1. tetragonal AuSi2Ti2 [P4/mbm, #127]: r2SCAN meta-GGA intensity reflection coefficient at 450 nm 46 %, intensity reflection coefficient at 550 nm 48 %, intensity reflection coefficient at 633 nm 52 %, intensity reflection coefficient at 650 nm 51 %
2. orthorhombic Pt5Y [Cmmm, #65]: r2SCAN meta-GGA intensity reflection coefficient at 450 nm 58 %, intensity reflection coefficient at 550 nm 56 %, intensity reflection coefficient at 633 nm 59 %, intensity reflection coefficient at 650 nm 59 %
3. tetragonal AuGa2Sc2 [P4/mbm, #127]: r2SCAN meta-GGA intensity reflection coefficient at 450 nm 53 %, intensity reflection coefficient at 550 nm 46 %, intensity reflection coefficient at 633 nm 48 %, intensity reflection coefficient at 650 nm 49 %
4. Bi3ScO7 [C2221]: r2SCAN meta-GGA intensity reflection coefficient at 450 nm 15 %, intensity reflection coefficient at 550 nm 20 %, intensity reflection coefficient at 633 nm 20 %, intensity reflection coefficient at 650 nm 19 %
5. La4NiPd3 [Pmm2]: r2SCAN meta-GGA intensity reflection coefficient at 450 nm 44 %, intensity reflection coefficient at 550 nm 50 %, intensity reflection coefficient at 633 nm 53 %, intensity reflection coefficient at 650 nm 54 %
6. Cu3Bi [P-3m1]: r2SCAN+rVV10 intensity reflection coefficient at 450 nm 56 %, intensity reflection coefficient at 550 nm 66 %, intensity reflection coefficient at 633 nm 76 %, intensity reflection coefficient at 650 nm 77 %
7. Ti4Fe3Co [Pmmm]: r2SCAN meta-GGA intensity reflection coefficient at 450 nm 53 %, intensity reflection coefficient at 550 nm 52 %, intensity reflection coefficient at 633 nm 56 %, intensity reflection coefficient at 650 nm 56 %
8. NiPtS4 [C2/m]: r2SCAN+rVV10 intensity reflection coefficient at 450 nm 48 %, intensity reflection coefficient at 550 nm 46 %, intensity reflection coefficient at 633 nm 48 %, intensity reflection coefficient at 650 nm 48 %